DFT results

uncovered (110) face of tungsten, surface W atom (bonded to 10 W, and to O and Mo of the adsorbate; level with the adsorbate-free surface's top heavy atom; one of 3 alike) beside the adsorbed product of the step MoO2Cl* → MoO2* + Cl* (earlier: MoO2Cl2 dissociates at its bond to Cl), coverage 0.88 per nm² by r²SCAN ΔSCF on r²SCAN+rVV10 geometries (remark: its lab check passed, but had no case like this; the product may have lower forms) -> W 4f7/2 core-level binding energy (CLBE, Fermi-level reference, aligned to one measured peak) 31.25 eV, W 4f7/2 binding energy shift relative to the substrate peak -0.14 eV, initial-state part of BE(W 4f7/2) − BE(substrate W 4f7/2) -0.12 eV, W 4f7/2 XPS shift due to final-state effects, measured from the substrate's own peak -0.02 eV
one Sb atom on free-standing pristine monolayer InSe by RPBE on r²SCAN+rVV10 geometries (remark: the same calculation in r2SCAN+rVV10 missed its lab check) -> maximum binding energy over all sites, relative to the free atom (positive = bound) -0.09 eV, energy of the transition state for crossing the sheet, with the free atom as zero 1.50 eV